Calculated properties

PBEsol gives Fe2PtPd [P4/mmm] (-3% biaxial strain in the (100) plane) a density of states N(E) averaged over approximately E_F ± 0.2 eV of 0.635 states/eV per atom, an average electron speed at the Fermi level of 4.159 10⁵ m/s, a DOS spin polarization near E_F of -51.33 %, a highest spin moment of any atom of 2.899 μB, a strain energy per atom of 25.64 meV per atom and a mean in-plane stress (negative in compression) of -10.36 GPa. BLYP predicts that HfZrN2 [P4/mmm] (-3% biaxial strain in the (001) plane) has a volume per atom of 11.9 Å³/atom. PBE predicts that BaPbSn2O6 [P4/mmm] (+0.8% biaxial strain in the (001) plane) has an a of 4.192 Å, a c-axis length of 8.267 Å, a mass density of 7.748 g cm⁻³, a mean nearest-neighbour distance of 2.249 Å, a minimum distance from Sn to its nearest neighbors of 2.044 Å and a maximum distance from Sn to its first-shell neighbors of 2.096 Å. PET-OMAD-S (machine-learned potential) predicts that Re₃LaSi₂ [P6/mmm] ((0001)-plane biaxial strain: +3%, cell clamped out of plane) has a strain energy per atom of 41.96 meV per atom and a mean in-plane stress (negative in compression) of 12.31 GPa.